Calculated properties

Calculations on a surface Ir atom (bonded to 9 Ir, and to Ru of the adsorbate; 0.1 Å above the adsorbate-free surface's top heavy atom) beside the adsorbed product of the step RuO4 → RuO3* + O* on bare Ir(111) (coverage 0.98 per nm²) with r2SCAN ΔSCF on r2SCAN+rVV10 geometries (remark: its lab check passed, but had no case like this; the product may have lower forms) yield a core-level Ir 4f7/2 binding energy (from the Fermi level, calibrated to one measured line) of 60.55 eV, a core-level Ir 4f7/2 binding-energy shift (relative to the substrate's own line) of -0.26 eV, an initial-state part of the Ir 4f7/2 shift (relative to the substrate's own line) of -0.32 eV and a final-state (screening) part of the Ir 4f7/2 shift (relative to the substrate's own line) of 0.06 eV.